Relaxed structures from a DFT study of AlH(CH3)2 adsorbed on Al-terminated Al3Ti(110) precovered with 8.6 CH3 per nm²

They can include metastable forms and reference structures, such as a clean host or a free molecule. Learned potentials proposed many of the starting structures, and made any amorphous part.

A slab (Al67C14H43Ti18), relaxed in rev-vdW-DF2 with the first 48 atoms held:
142
Lattice="10.842 0 0 -2.7105 12.9145 0 0 0 27.5" pbc="T T F"
Al 1.355 2.152 6
Al 4.066 2.152 6
Al 6.776 2.152 6
Al 9.487 2.152 6
Al -1.355 6.457 6
Al 1.355 6.457 6
Al 4.066 6.457 6
Al 6.776 6.457 6
Al -1.355 10.762 6
Al 1.355 10.762 6
Al 4.066 10.762 6
Al 6.776 10.762 6
Al 0 0 7.355
Ti 2.711 0 7.355
Al 5.421 0 7.355
Ti 8.132 0 7.355
Ti 0 4.305 7.355
Al 2.71 4.305 7.355
Ti 5.421 4.305 7.355
Al 8.132 4.305 7.355
Al 0 8.61 7.355
Ti 2.711 8.61 7.355
Al 5.421 8.61 7.355
Ti 8.131 8.61 7.355
Al 1.355 2.152 8.71
Al 4.066 2.152 8.71
Al 6.776 2.152 8.71
Al 9.487 2.152 8.71
Al -1.355 6.457 8.71
Al 1.355 6.457 8.71
Al 4.066 6.457 8.71
Al 6.776 6.457 8.71
Al -1.355 10.762 8.71
Al 1.355 10.762 8.71
Al 4.066 10.762 8.71
Al 6.776 10.762 8.71
Ti 0 0 10.066
Al 2.711 0 10.066
Ti 5.421 0 10.066
Al 8.132 0 10.066
Al 0 4.305 10.066
Ti 2.71 4.305 10.066
Al 5.421 4.305 10.066
Ti 8.132 4.305 10.066
Ti 0 8.61 10.066
Al 2.711 8.61 10.066
Ti 5.421 8.61 10.066
Al 8.131 8.61 10.066
Al 1.351 2.141 11.429
Al 6.735 2.18 11.36
Al 9.444 2.179 11.42
Al 1.394 6.424 11.436
Al -1.345 6.477 11.407
Al 4.067 6.471 11.368
Al 6.757 6.463 11.436
Al -1.344 10.775 11.353
Al 4.05 10.768 11.416
Al 6.784 10.788 11.432
Al 4.065 2.114 11.463
Al 1.337 10.713 11.453
Ti 8.078 0.034 12.698
Ti -0.043 4.298 12.692
Ti 8.164 8.623 12.696
Al 10.747 0.099 12.846
Ti 5.421 4.268 12.83
Ti 2.771 8.545 12.803
Al 5.48 8.7 12.826
Ti -0.09 12.83 12.803
Al 2.704 4.231 12.893
Al 8.141 4.403 12.876
Al 0.06 8.509 12.907
Al 2.63 12.838 12.885
Al 6.732 2.045 13.968
Al 4.083 6.388 13.964
Al -1.361 10.604 13.96
Al 3.962 1.926 14.233
Al 1.26 2.332 14.213
Al 1.3 6.184 14.218
Al 9.477 6.45 14.214
Al 6.777 6.566 14.219
Al 1.398 10.582 14.227
Al 4.098 10.893 14.155
Al 9.413 2.042 14.258
Al 6.805 10.611 14.258
H 2.269 0.064 14.98
H 3.007 8.677 15.023
H 5.676 4.345 15.051
C -1.167 12.157 15.238
C 6.437 3.548 15.287
C 3.772 7.896 15.28
H 4.698 8.423 15.535
H -2.116 12.641 15.495
H 7.369 4.058 15.555
C -1.24 7.109 16.123
C 4.012 11.388 16.112
C 4.325 1.477 16.169
C 9.095 1.912 16.249
C 1.384 2.554 16.212
H 6.032 3.074 16.191
C 1.609 5.882 16.198
C 6.5 6.598 16.227
H 3.379 7.439 16.198
C 1.082 10.219 16.188
H -0.744 11.713 16.151
H 5.321 1.03 16.305
H -0.301 7.655 16.273
H 8.778 7.806 16.321
C 7.057 10.55 16.257
H 3.082 11.928 16.32
H 4.852 12.057 16.343
H 2.575 5.378 16.352
H 0.113 9.729 16.369
H 3.586 0.734 16.503
H 8.111 1.475 16.476
H 2.281 3.127 16.474
H 0.787 5.236 16.532
H 5.527 6.18 16.522
H 8.022 10.086 16.515
H 0.511 3.117 16.565
H 6.556 7.631 16.602
H 1.865 9.543 16.562
H 9.858 1.259 16.7
H 7.278 6.016 16.739
H 1.573 6.854 16.712
H 6.263 9.945 16.72
H 7.023 11.549 16.717
H 1.417 1.599 16.754
H 4.248 2.343 16.843
H 9.155 2.891 16.75
H 4.062 10.518 16.783
H 1.123 11.13 16.805
H -1.286 6.294 16.863
H 4.287 4.926 18.232
H 3.233 3.546 18.648
H 3.09 8.093 18.664
H 1.332 8.333 18.835
C 3.474 4.59 18.9
Al 1.9 5.779 18.856
H 0.436 5.159 19.072
C 2.181 7.709 19.157
H 3.902 4.582 19.918
H 2.314 7.895 20.237

A slab (Al67C14H43Ti18), relaxed in rev-vdW-DF2 with the first 48 atoms held:
142
Lattice="10.842 0 0 -2.7105 12.9145 0 0 0 27.5" pbc="T T F"
Al 1.355 2.152 6
Al 4.066 2.152 6
Al 6.776 2.152 6
Al 9.487 2.152 6
Al -1.355 6.457 6
Al 1.355 6.457 6
Al 4.066 6.457 6
Al 6.776 6.457 6
Al -1.355 10.762 6
Al 1.355 10.762 6
Al 4.066 10.762 6
Al 6.776 10.762 6
Al 0 0 7.355
Ti 2.711 0 7.355
Al 5.421 0 7.355
Ti 8.132 0 7.355
Ti 0 4.305 7.355
Al 2.71 4.305 7.355
Ti 5.421 4.305 7.355
Al 8.132 4.305 7.355
Al 0 8.61 7.355
Ti 2.711 8.61 7.355
Al 5.421 8.61 7.355
Ti 8.131 8.61 7.355
Al 1.355 2.152 8.71
Al 4.066 2.152 8.71
Al 6.776 2.152 8.71
Al 9.487 2.152 8.71
Al -1.355 6.457 8.71
Al 1.355 6.457 8.71
Al 4.066 6.457 8.71
Al 6.776 6.457 8.71
Al -1.355 10.762 8.71
Al 1.355 10.762 8.71
Al 4.066 10.762 8.71
Al 6.776 10.762 8.71
Ti 0 0 10.066
Al 2.711 0 10.066
Ti 5.421 0 10.066
Al 8.132 0 10.066
Al 0 4.305 10.066
Ti 2.71 4.305 10.066
Al 5.421 4.305 10.066
Ti 8.132 4.305 10.066
Ti 0 8.61 10.066
Al 2.711 8.61 10.066
Ti 5.421 8.61 10.066
Al 8.131 8.61 10.066
Al 6.794 2.148 11.383
Al 1.352 2.162 11.428
Al 4.075 2.171 11.4
Al 1.371 6.441 11.405
Al 9.465 6.445 11.413
Al 4.078 6.458 11.445
Al 6.777 6.489 11.37
Al 6.753 10.74 11.42
Al -1.357 10.777 11.432
Al 4.013 10.755 11.406
Al 9.505 2.152 11.488
Al 1.34 10.745 11.557
Ti 2.717 0.066 12.694
Ti 0.051 4.349 12.672
Ti 8.082 0.029 12.794
Ti 5.499 4.297 12.777
Al 8.2 4.287 12.844
Ti 2.63 8.473 12.796
Al -0.13 8.551 12.753
Ti 8.097 8.592 12.796
Al 5.327 8.656 12.796
Al -2.678 12.877 12.806
Al 5.412 0.01 12.863
Al 2.762 4.332 12.892
Al 6.839 6.372 13.965
Al 6.879 2.207 14.075
Al 3.977 10.707 14.071
Al 6.855 10.859 14.138
Al 1.238 2.166 14.163
Al 4.03 2.267 14.183
Al 4.205 6.341 14.237
Al -1.25 6.378 14.167
Al -1.13 10.833 14.169
Al 1.429 6.104 14.443
H 1.81 9.257 14.496
H 5.464 12.588 14.714
C 8.129 0.787 14.946
C 1.638 8.216 14.911
H 7.934 8.74 14.917
Al 9.938 3.677 14.95
Al 0.991 12.4 14.992
H 9.143 1.083 15.232
C 7.117 8.001 15.16
H 0.636 8.313 15.353
H 6.208 8.567 15.374
Al 5.587 3.97 15.579
H 6.772 2.717 15.706
H 2.34 8.126 15.75
H 7.53 0.752 15.87
H 4.274 8.174 16.043
C 0.909 1.572 16.094
C 4.375 7.086 16.119
H 7.475 7.587 16.113
C -0.897 10.363 16.133
C 3.782 10.621 16.064
C 6.955 11.189 16.137
C -1.297 6.585 16.199
H 1.568 0.708 16.276
H -0.107 1.2 16.282
C 4.044 2.614 16.347
C 1.693 5.432 16.331
H 7.759 11.914 16.325
H 3.233 1.879 16.357
H -1.626 9.587 16.406
H 0.101 9.969 16.371
H 2.84 10.169 16.395
H 2.688 4.995 16.451
H -1.248 7.653 16.457
H 4.599 10.015 16.479
H 3.858 11.616 16.521
H 6.034 11.616 16.546
H 0.973 4.632 16.553
H 8.627 6.176 16.64
H 5.355 6.886 16.559
H -0.467 6.095 16.712
H 7.182 10.279 16.708
C 9.296 3.44 16.808
H 3.571 3.488 16.82
H 3.624 6.728 16.829
H -1.08 11.218 16.8
H 1.121 2.332 16.862
C 1.379 12.428 16.942
H 4.791 2.204 17.042
H 9.037 2.399 17.044
H 8.411 4.056 16.997
H 1.578 6.212 17.101
H 5.018 0.054 17.175
C 5.986 4.685 17.4
H 6.735 5.489 17.448
H 1.463 11.418 17.361
H 3.268 0.019 17.473
H -0.765 3.756 17.518
H 5.069 5.064 17.877
H 6.36 3.846 18.009

A slab (Al67C14H43Ti18), relaxed in rev-vdW-DF2 with the first 48 atoms held:
142
Lattice="10.842 0 0 -2.7105 12.9145 0 0 0 27.5" pbc="T T F"
Al 1.355 2.152 6
Al 4.066 2.152 6
Al 6.776 2.152 6
Al 9.487 2.152 6
Al -1.355 6.457 6
Al 1.355 6.457 6
Al 4.066 6.457 6
Al 6.776 6.457 6
Al -1.355 10.762 6
Al 1.355 10.762 6
Al 4.066 10.762 6
Al 6.776 10.762 6
Al 0 0 7.355
Ti 2.711 0 7.355
Al 5.421 0 7.355
Ti 8.132 0 7.355
Ti 0 4.305 7.355
Al 2.71 4.305 7.355
Ti 5.421 4.305 7.355
Al 8.132 4.305 7.355
Al 0 8.61 7.355
Ti 2.711 8.61 7.355
Al 5.421 8.61 7.355
Ti 8.131 8.61 7.355
Al 1.355 2.152 8.71
Al 4.066 2.152 8.71
Al 6.776 2.152 8.71
Al 9.487 2.152 8.71
Al -1.355 6.457 8.71
Al 1.355 6.457 8.71
Al 4.066 6.457 8.71
Al 6.776 6.457 8.71
Al -1.355 10.762 8.71
Al 1.355 10.762 8.71
Al 4.066 10.762 8.71
Al 6.776 10.762 8.71
Ti 0 0 10.066
Al 2.711 0 10.066
Ti 5.421 0 10.066
Al 8.132 0 10.066
Al 0 4.305 10.066
Ti 2.71 4.305 10.066
Al 5.421 4.305 10.066
Ti 8.132 4.305 10.066
Ti 0 8.61 10.066
Al 2.711 8.61 10.066
Ti 5.421 8.61 10.066
Al 8.131 8.61 10.066
Al 1.351 2.14 11.43
Al 6.734 2.179 11.361
Al 9.444 2.179 11.419
Al 1.394 6.424 11.436
Al -1.345 6.477 11.406
Al 4.067 6.471 11.367
Al 6.757 6.463 11.437
Al -1.344 10.775 11.353
Al 4.05 10.768 11.417
Al 6.784 10.79 11.432
Al 4.065 2.113 11.463
Al 1.337 10.712 11.455
Ti 8.079 0.036 12.698
Ti -0.043 4.297 12.691
Ti 8.165 8.624 12.696
Al 10.748 0.1 12.848
Ti 5.421 4.268 12.83
Ti 2.772 8.543 12.801
Al 5.482 8.703 12.824
Ti -0.09 12.83 12.803
Al 2.704 4.231 12.893
Al 8.141 4.401 12.876
Al 0.061 8.508 12.907
Al 2.63 12.839 12.885
Al 6.733 2.046 13.969
Al 4.082 6.385 13.963
Al -1.36 10.605 13.96
Al 3.963 1.926 14.232
Al 1.262 2.34 14.219
Al 1.3 6.183 14.218
Al 9.479 6.449 14.21
Al 6.777 6.567 14.216
Al 1.399 10.575 14.233
Al 4.098 10.899 14.157
Al 9.415 2.044 14.258
Al 6.805 10.614 14.258
H 2.27 0.069 14.977
H 3.014 8.691 14.994
H 5.675 4.345 15.054
C -1.161 12.159 15.239
C 6.435 3.548 15.29
C 3.776 7.907 15.261
H 4.704 8.433 15.509
H -2.111 12.64 15.499
H 7.367 4.059 15.559
C -1.252 7.098 16.123
C 4.006 11.379 16.117
H -0.732 11.717 16.15
C 4.33 1.466 16.164
C 1.392 2.561 16.22
H 6.029 3.073 16.193
C 1.612 5.895 16.201
C 6.496 6.609 16.222
H 3.383 7.48 16.194
C 1.077 10.198 16.192
H 5.328 1.022 16.295
C 9.099 1.917 16.25
H 2.582 5.393 16.34
H -0.308 7.629 16.293
H 8.772 7.803 16.318
C 7.057 10.556 16.257
H 3.074 11.915 16.328
H 0.103 9.715 16.364
H 4.844 12.049 16.353
H 3.595 0.716 16.492
H 8.117 1.474 16.479
H 2.288 3.135 16.485
H 5.515 6.209 16.517
H 8.023 10.095 16.516
H 0.516 3.125 16.567
H 0.801 5.253 16.564
H 6.565 7.641 16.595
H 1.852 9.512 16.567
H 9.866 1.271 16.704
H 9.151 2.9 16.746
H 7.262 6.016 16.738
H 1.58 6.877 16.698
H 6.265 9.951 16.722
H 7.021 11.556 16.715
H 1.423 1.607 16.763
H 4.249 2.325 16.846
H 4.057 10.504 16.781
H 1.121 11.104 16.815
H 9.522 6.275 16.851
H 4.458 4.676 17.943
H 2.883 7.524 18.593
H 3.283 3.577 18.717
C 3.724 4.585 18.762
Al 2.358 6.009 18.756
H 0.17 4.695 19.184
H -0.162 6.446 19.202
C 0.567 5.676 19.496
H 4.307 4.638 19.698
H 0.596 5.666 20.599

A slab (Al67C14H43Ti18), relaxed in rev-vdW-DF2 with the first 48 atoms held:
142
Lattice="10.842 0 0 -2.7105 12.9145 0 0 0 27.5" pbc="T T F"
Al 1.355 2.152 6
Al 4.066 2.152 6
Al 6.776 2.152 6
Al 9.487 2.152 6
Al -1.355 6.457 6
Al 1.355 6.457 6
Al 4.066 6.457 6
Al 6.776 6.457 6
Al -1.355 10.762 6
Al 1.355 10.762 6
Al 4.066 10.762 6
Al 6.776 10.762 6
Al 0 0 7.355
Ti 2.711 0 7.355
Al 5.421 0 7.355
Ti 8.132 0 7.355
Ti 0 4.305 7.355
Al 2.71 4.305 7.355
Ti 5.421 4.305 7.355
Al 8.132 4.305 7.355
Al 0 8.61 7.355
Ti 2.711 8.61 7.355
Al 5.421 8.61 7.355
Ti 8.131 8.61 7.355
Al 1.355 2.152 8.71
Al 4.066 2.152 8.71
Al 6.776 2.152 8.71
Al 9.487 2.152 8.71
Al -1.355 6.457 8.71
Al 1.355 6.457 8.71
Al 4.066 6.457 8.71
Al 6.776 6.457 8.71
Al -1.355 10.762 8.71
Al 1.355 10.762 8.71
Al 4.066 10.762 8.71
Al 6.776 10.762 8.71
Ti 0 0 10.066
Al 2.711 0 10.066
Ti 5.421 0 10.066
Al 8.132 0 10.066
Al 0 4.305 10.066
Ti 2.71 4.305 10.066
Al 5.421 4.305 10.066
Ti 8.132 4.305 10.066
Ti 0 8.61 10.066
Al 2.711 8.61 10.066
Ti 5.421 8.61 10.066
Al 8.131 8.61 10.066
Al 1.348 2.126 11.425
Al 6.796 2.15 11.37
Al 4.076 2.16 11.392
Al -1.352 6.447 11.444
Al 6.774 6.472 11.383
Al 6.748 10.746 11.412
Al -1.382 10.76 11.419
Al 1.344 10.795 11.392
Al 4.035 10.783 11.449
Al 9.502 2.129 11.49
Al 1.346 6.447 11.497
Al 4.04 6.475 11.473
Ti 2.687 0.025 12.72
Ti 0.039 4.277 12.701
Ti 2.646 8.626 12.719
Ti 8.074 0.028 12.797
Ti 5.465 4.281 12.76
Al 8.194 4.279 12.825
Al 5.34 8.642 12.801
Ti 8.078 8.552 12.799
Al -0.08 8.705 12.801
Al 8.143 12.817 12.83
Al 5.368 0.023 12.854
Al 2.738 4.316 12.909
Al 6.858 2.181 14.028
Al 6.788 6.302 13.993
Al 1.34 10.826 14.073
Al 6.781 10.808 14.14
Al 1.23 2.111 14.158
Al 4.063 2.164 14.169
Al 4.105 6.312 14.204
Al -1.196 6.361 14.168
Al -1.368 10.594 14.247
Al 4.005 10.445 14.275
H 5.28 12.522 14.725
H 2.166 8.261 14.789
Al 1.337 5.586 14.889
C 7.984 0.718 14.966
Al 9.94 3.655 15
H 7.805 8.641 14.969
C 7.024 7.873 15.238
H 0.454 8.136 15.236
H 8.991 0.98 15.311
C 1.405 7.593 15.284
H 6.096 8.411 15.447
Al 5.561 3.924 15.539
H 6.908 2.845 15.594
H 7.328 0.71 15.853
C 1.429 11.724 15.885
H 2.307 12.381 15.937
C 1.002 1.353 16.033
H 0.531 12.342 16.004
H 1.557 0.404 16.067
C 4.179 6.887 16.135
C 6.947 11.233 16.119
C -1.318 6.465 16.209
H 7.407 7.471 16.186
H 3.924 7.948 16.186
C -1.097 10.181 16.212
H -0.04 1.105 16.278
H 3.587 1.265 16.314
C 4.238 2.148 16.289
H 1.721 7.644 16.341
C 4.045 10.342 16.288
H 7.819 11.875 16.287
H -0.15 9.654 16.381
H 5.187 6.772 16.541
H -1.355 7.524 16.499
H 6.069 11.768 16.492
H 8.633 5.968 16.614
H -1.909 9.53 16.559
H 3.14 9.81 16.614
C 1.677 4.774 16.703
H -0.458 6.029 16.737
H 4.917 9.788 16.655
H 7.068 10.329 16.728
H 1.46 11.021 16.726
H 5.159 1.816 16.794
H 1.387 1.999 16.834
C 9.269 3.317 16.836
H 2.713 4.42 16.767
H 3.497 6.344 16.795
H -1.099 11.075 16.849
H 4.042 11.325 16.78
H 3.727 2.873 16.938
H 9.09 2.252 17.04
H 8.326 3.849 17.01
H 1.047 3.936 17.016
C 5.841 4.534 17.412
H 6.559 5.363 17.507
H 1.562 5.567 17.463
H 9.993 3.679 17.58
H 4.902 4.86 17.883
H 6.234 3.682 17.988

A slab (Al67C14H43Ti18), relaxed in rev-vdW-DF2 with the first 48 atoms held:
142
Lattice="10.842 0 0 -2.7105 12.9145 0 0 0 27.5" pbc="T T F"
Al 1.355 2.152 6
Al 4.066 2.152 6
Al 6.776 2.152 6
Al 9.487 2.152 6
Al -1.355 6.457 6
Al 1.355 6.457 6
Al 4.066 6.457 6
Al 6.776 6.457 6
Al -1.355 10.762 6
Al 1.355 10.762 6
Al 4.066 10.762 6
Al 6.776 10.762 6
Al 0 0 7.355
Ti 2.711 0 7.355
Al 5.421 0 7.355
Ti 8.132 0 7.355
Ti 0 4.305 7.355
Al 2.71 4.305 7.355
Ti 5.421 4.305 7.355
Al 8.132 4.305 7.355
Al 0 8.61 7.355
Ti 2.711 8.61 7.355
Al 5.421 8.61 7.355
Ti 8.131 8.61 7.355
Al 1.355 2.152 8.71
Al 4.066 2.152 8.71
Al 6.776 2.152 8.71
Al 9.487 2.152 8.71
Al -1.355 6.457 8.71
Al 1.355 6.457 8.71
Al 4.066 6.457 8.71
Al 6.776 6.457 8.71
Al -1.355 10.762 8.71
Al 1.355 10.762 8.71
Al 4.066 10.762 8.71
Al 6.776 10.762 8.71
Ti 0 0 10.066
Al 2.711 0 10.066
Ti 5.421 0 10.066
Al 8.132 0 10.066
Al 0 4.305 10.066
Ti 2.71 4.305 10.066
Al 5.421 4.305 10.066
Ti 8.132 4.305 10.066
Ti 0 8.61 10.066
Al 2.711 8.61 10.066
Ti 5.421 8.61 10.066
Al 8.131 8.61 10.066
Al 6.746 2.203 11.341
Al 1.35 2.102 11.444
Al 9.448 2.15 11.44
Al -1.317 6.434 11.44
Al 6.802 6.443 11.408
Al 4.064 6.495 11.357
Al -1.388 10.743 11.444
Al 1.362 10.741 11.403
Al 4.093 10.804 11.358
Al 4.073 2.137 11.59
Al 1.373 6.458 11.608
Al 6.762 10.772 11.597
Ti 0.007 4.217 12.702
Ti 5.427 4.371 12.749
Ti 8.162 8.545 12.69
Ti -0.028 12.822 12.704
Ti 8.035 0.069 12.768
Al 5.471 8.541 12.826
Ti 2.798 8.659 12.76
Al 2.673 12.809 12.813
Al 10.789 0.078 12.886
Al 2.694 4.255 12.866
Al 8.145 4.337 12.862
Al 0.02 8.711 12.867
Al 6.584 2.137 13.896
Al 4.027 6.398 13.933
Al 4.206 10.711 13.941
Al -1.1 6.43 14.161
Al 6.851 6.402 14.238
Al -1.521 10.714 14.23
Al 1.458 1.91 14.258
Al 9.449 2.341 14.282
Al 1.361 10.67 14.26
H 8.165 0.094 14.849
H 5.192 4.324 14.816
H 2.395 8.411 14.801
Al 3.795 0.505 14.955
Al 7.146 9.12 14.983
C 5.389 3.239 15.072
Al 0.858 4.6 15.08
C 5.267 11.932 15.138
C 2.94 7.496 15.174
H 4.391 2.847 15.311
H 6.239 11.563 15.481
H 2.14 6.913 15.644
H 5.949 3.339 16.017
H 3.598 7.886 15.967
H 4.62 12.056 16.026
C -0.874 6.985 16.086
C 6.827 6.006 16.231
C -1.734 11.066 16.218
C 1.461 1.853 16.302
C 8.978 2.24 16.25
H 0.134 7.382 16.275
H -1.571 7.808 16.301
C 1.492 10.309 16.289
H 7.898 2.134 16.442
H 7.332 5.033 16.358
H 1.051 9.304 16.393
H 1.353 0.785 16.549
H 8.143 11.53 16.478
H -0.956 11.777 16.529
H 5.8 5.903 16.618
H 2.545 10.297 16.607
H 9.466 1.37 16.719
C 4.523 0.592 16.797
H 2.377 2.218 16.788
H 0.619 2.36 16.786
H 9.311 3.145 16.786
H -1.06 6.192 16.829
C 6.428 9.214 16.827
H -1.612 10.168 16.846
H 5.463 0.024 16.881
C 1.51 4.889 16.932
H 7.355 6.728 16.863
H 5.542 8.569 16.935
H 0.922 11.041 16.873
H 2.555 4.552 17.027
H 4.721 1.62 17.131
H 6.154 10.229 17.146
H 1.456 5.934 17.259
H 3.813 0.155 17.515
H 7.186 8.845 17.536
H 0.91 4.301 17.643
H 2.923 7.63 18.278
H -0.156 8.742 18.595
H 3.789 9.114 18.749
Al 1.219 9.528 18.859
C 2.898 8.498 18.955
H 0.234 11.876 19.431
H 2.009 11.907 19.596
C 1.112 11.286 19.74
H 3.024 8.101 19.978
H 1.009 11.125 20.828
